With SCAN+rVV10, we obtain for Co₃Ni [P6₃/mmc] a degree of spin polarisation around EF of -53.17 % and a maximum local spin moment of 1.858 μB.

Calculations on As₂PdPtTm₂ [P-4m2] with r2SCAN yield a net spin moment of 0.60 μB/atom.

Calculations on Al5PAs4 [R-3m] (+3.6% uniaxial strain along [0001]) with r2SCAN yield a mean density of states in a window of roughly ±0.2 eV centred on EF of 0.306 states/eV per atom, a ΔE vs. the undeformed cell of 9.173 meV atom⁻¹ and a uniaxial stress σ (positive in tension) of 4.797 GPa.

With BEEF-vdW, we obtain for ordered TiV₂Mo₀.₅W₀.₅Si₂ [Cm] a mean density of states in a window of roughly ±0.4 eV centred on EF of 0.737 states/eV per atom.